First-principles data

compound, symmetry, case, functional, "interatomic distance d_C–O from the defect C, averaged over 2 adjacent O atoms [Å]"
monoclinic ZrO2, P21/c, "C on O's site next to Ge on Zr's site, charge +2, at a 3-fold site of O, C1 symmetry", RPBE at r²SCAN's lattice, 1.289
HfO2, Pca21, "C on O's site next to Mg on Hf's site, charge +2, at a 3-fold site of O, C1 symmetry", HSE06 at r²SCAN's lattice, 1.300